Computed values

alpha-cristobalite SiO₂ (101) surface carrying 4.9 × 10¹⁴ single silanols/cm², band of the bend of OH bonded to Si (mixed with the Si-O stretch of OH bonded to Si; the higher in wavenumber of 2 such; one mode per cell) at the reacting site after the step O-SiMe3* + ZrCl4 → O-ZrCl3* + SiMe3Cl (earlier: SiMe3(NMe2) binds at O-H and loses NMe2 as HNMe2), A_cell = 1.6 nm² by rev-vdW-DF2 (remark: such values missed their lab check in r2SCAN+rVV10; the product may have lower forms) -> vibrational frequency in the harmonic approximation 896 cm⁻¹